DFT results

Formula & Space group & Theory & Remark & Result \\
\hline
LiSiON & Pca21 & r2SCAN & signs depend on the cell's orientation & r33^el -0.08 pm/V; r13^el -0.11 pm/V; r51^el -0.11 pm/V \\
Al2CO & I-42d & r2SCAN & signs depend on the cell's orientation & r41^el 0.20 pm/V; r63^el 0.20 pm/V \\
19H-carborundum & P3m1 & r2SCAN & signs depend on the cell's orientation & r51^el 0.53 pm/V; r13^el 0.55 pm/V; r33^el -0.87 pm/V; r22^el -0.12 pm/V \\